## gas-phase silylation Cu(acac)2 + SiH$_{2}$Cl$_{2}$ → Cu(SiHCl$_{2}$)(acac) + Hacac, with Hacac as the enol form of acetylacetone, Hacac: acetylacetone (enol), acac: acetylacetonate
ωB97X-D3(BJ) results
Cu-Si distance (new bond, first product): 2.28 angstrom
Cu–Si Mayer bond order in the first product (new bond): 0.91
Cu Hirshfeld charge (first product): 0.49 e
length of the newly formed H–O bond in the second product: 1.01 angstrom
Mayer's bond order for the new hydrogen-oxygen bond in the second-listed product: 0.86